First-principles data

The etch step (*N)2SiF2 + H2O(g) → (*N)SiF2(OH) + *NH (H2O breaking the Si-N back bond; once the site has reacted with 1 HF; the site also has a dative bond to *NH2) on (0001) face of beta-Si₃N₄ bearing 6.0 fluorine atoms and 6.0 NH groups per square nanometer (1.50 nm² slab model) was studied in r2SCAN+rVV10 (remark: other bonds change too), where its out-of-plane dipole change per cell with the reaction products still adsorbed (relative to the surface before reaction, positive outwards) equals -0.11 e Å.

The (Si_{Hf} + La_{Hf}) complex in baddeleyite-type hafnium(IV) oxide (charge 0, spin 1/2, about C1 symmetry, nucleus: La with 7 O at 2.22 to 2.60 Å, part of the defect, 4.41 Å from the atom with the most spin) was studied in r2SCAN on HSE06 geometries (remark: a lower, rearranged state exists), where its ∫(ρ↑ − ρ↓) dV over the atom's Voronoi cell equals 0.006 electrons.

The reaction CH3* + H* → CH2* + H2(g) (elimination from an adsorbed fragment; the group's H leaves with the other site's H) at two neighbouring top atoms (In-CH3 and In-H) on otherwise H-covered InN(0001) (H on three top atoms in four, 1.30 nm² cell) was studied in r2SCAN+rVV10 (remark: not checked against measurements), where its energy of reaction to the separated products equals 1.58 eV, its reaction energy to separated products at the most favourable site found equals 1.53 eV, its reaction energy, final state = products on the surface before desorption equals 1.45 eV and its energy cost of desorbing the gaseous product from the surface equals 0.13 eV.

Within PBEsol ΔSCF on r2SCAN+rVV10 geometries, a Cl atom (bonded to In of the surface) of the adsorbed product of the step TiCl4 → TiCl3* + Cl* on clean InP(110) slab (adsorbed at a surface density of 0.68 × 10¹⁴ per cm²) (remark: its lab check passed, but had no case like this; the product may have lower forms) is found to have a binding energy Eb of the chlorine 2p3/2 level with respect to the vacuum level of the surface without adsorbates (calibrated to one measured line) of 202.58 eV.